First-principles data

LiY2FeO6 (space group P21/c) was studied in r²SCAN+rVV10, where its B0 equals 148 GPa.
CuW2N3 (space group P63/mmc) was studied in r2SCAN, where its B0 equals 300 GPa.
Within r2SCAN, Zr13N15 (space group C2/m) is found to have a B0 of 194 GPa.
Within r2SCAN, PaCN (space group C2/m) is found to have a B0 of 176 GPa.
Within r2SCAN, MnCoPtAl (space group P4/nmm) is found to have a B0 of 192 GPa.
Zr5BSb3 (space group P63/mcm) was studied in r2SCAN, where its B0 equals 125 GPa.
Within r²SCAN+rVV10, LiMg2GaTe4 (space group Pmn21) is found to have a B0 of 34 GPa.
Within r2SCAN, Ni4RuAlTe2 (space group I4/mmm) is found to have a B0 of 33 GPa.
TaMoC2 (space group P63/mmc) was studied in PBEsol, where its B0 equals 352 GPa.
L12 CoNi3 (space group Pm-3m) was studied in r2SCAN, where its B0 equals 213 GPa.
Within r2SCAN, YZrSiAsS2 (space group P4/nmm) is found to have a B0 of 110 GPa.
Within r²SCAN+rVV10, yttrium(III) selenide (space group Pnma) is found to have a B0 of 74 GPa.